[r2SCAN+rVV10+SOC] tetragonal YCuSi in P4/nmm, tetragonal: average DOS within approximately ±0.4 eV of the Fermi level = 0.341 states/eV per atom
[MACE-MPA-0 (machine-learned potential)] tetragonal VPt3Zn2 in P4/mmm, tetragonal: elastic modulus C44 = 91.58 GPa, Poisson's ratio (Voigt–Reuss–Hill average) = 0.327, aggregate compressional wave velocity VP = 4.492 km/s, polycrystalline transverse sound velocity = 2.278 km/s, elastic Debye temperature θD = 312.4 K
[HISS] monoclinic LaSeO3F in P2_1/m, monoclinic, (001)-oriented surface, 20.1 Å thick layer: calculated band-gap energy = 5.74 eV
[GGA-PBEsol] BaVF6 in R-3m: atomic volume = 13.9 Å³ per atom
[SOGGA] orthorhombic K4Cu2AsSb in Amm2, orthorhombic, point defect V_K (q = 0) (site 2 of 2), supercell of 32 atoms (remark: doubtful): total spin moment per cell = 0.271 μB, largest atomic spin magnetic moment = 0.015 μB
[r²SCAN] MgTaGe, (001) film, about 14 Å thick (on the ordered crystal's own axes): average DOS within approximately ±0.2 eV of the Fermi level = 0.542 states/eV per atom
[r²SCAN] MgIn8Bi6 in R-3, neutral In interstitial, 30-atom cell, from the pure elements: energy of formation = 0.26 eV
[HSE12s] RbLiCl2 in P4/nmm, (100) surface, 4.7 Å film (remark: doubtful: it includes the strain energy of another functional's geometry): specific surface energy = 0.18 J/m2
[r²SCAN] monoclinic YCuSe2 in P2/m, monoclinic: atomic volume = 23.1 Å³ per atom
[GGA-PBEsol] monoclinic CoPtB2 in C2/m, monoclinic: atomic volume = 9.1 Å³ per atom
[HISS] orthorhombic KNaPdS2 in Cmc2_1, orthorhombic, (010)-oriented surface, 11.0 Å thick layer: calculated direct band gap = 2.213 eV
[r²SCAN] monoclinic FePt3Ga in C2/c, monoclinic, (001)-oriented surface, 6.6 Å thick layer (remark: doubtful): degree of spin polarisation around EF = -16.75 %
[HISS+SOC] Ba3AuAg3, (100) film, about 11 Å thick (on the ordered crystal's own axes), with Cd for the outermost Ag: calculated band-gap energy = 0.00 eV
[GGA-PBEsol] UBiTe in P4/nmm, (001) surface, 8.9 Å film: WF = 4.10 eV
[r2SCAN+rVV10+SOC] ScPd5S in P4/mmm, neutral Pd vacancy (11-fold site), 28-atom cell: average DOS within approximately ±0.4 eV of the Fermi level = 0.398 states/eV per atom
[DFT-LDA] orthorhombic ZrAsS in Immm, orthorhombic: average DOS within approximately ±0.2 eV of the Fermi level = 0.195 states/eV per atom